hydroxylated wurtzite ZnO(0001) surface with 5.6 OH per nm² in bridge sites, C atom (in C9H21O3Ti; bonded to H, O and 2 C; C-O 1.43 Å, C-C 1.52 Å) of the adsorbed product of the step O-H* + Ti(OiPr)4 → O-Ti(OiPr)3* + iPrOH, coverage 0.92 per nm² by PBEsol ΔSCF on r2SCAN+rVV10 geometries (remark: not checked against measurements; the slab has an unscreened polarization field; the product may have lower forms) -> core-level C 1s binding-energy shift (relative to C bonded to H, O and 2 C in gaseous Ti(OiPr)4) -2.39 eV
cubic zirconium carbide (ZrC) (Fm-3m), Mo_Zr, rich limits set by the pure elements or spontaneous vacancies, ignoring other compounds by RPBE on r2SCAN geometries (remark: not checked against measurements) -> heat of solution of bulk molybdenum at the Zr-rich limit 0.96 eV, heat of solution of bulk molybdenum at the C-rich limit 0.08 eV